Task: estimate the r²SCAN+rVV10 result for a free-standing (011) film of 12 cation layers cut from polar orthorhombic (Pca21) ZrO2 (polar axis c, bare) (remark: not checked against measurements; it may have no barrier to the lower form; only metastable).
Answer: ECoN in cation layer 1 (numbered from the positive face of the polarization) 4.7, ECoN in cation layer 2 (numbered from the positive face of the polarization) 5.9, ECoN in cation layer 3 (numbered from the positive face of the polarization) 6.7, ECoN in cation layer 4 (numbered from the positive face of the polarization) 6.8, ECoN in cation layer 5 (numbered from the positive face of the polarization) 6.5 and ECoN in cation layer 6 (numbered from the positive face of the polarization) 6.4

Task: estimate the r²SCAN+rVV10 result for a polar o-phase (Pca21) Hf<sub>0.5</sub>Zr<sub>0.5</sub>O<sub>2</sub> (101) film with 8 layers of metal ions and vacuum on both sides (polar axis c, Hf and Zr in alternate planes, with 1 × (O added as a peroxide) on each face per 37 Å² cell) (remark: not checked against measurements; it may have no barrier to the lower form; only metastable).
Answer: ECoN in cation layer 1 (numbered from the positive face of the polarization) 5.9, ECoN in cation layer 2 (numbered from the positive face of the polarization) 6.8, ECoN in cation layer 3 (numbered from the positive face of the polarization) 6.9, ECoN in cation layer 4 (numbered from the positive face of the polarization) 6.4, ECoN in cation layer 5 (numbered from the positive face of the polarization) 6.3 and ECoN in cation layer 6 (numbered from the positive face of the polarization) 6.9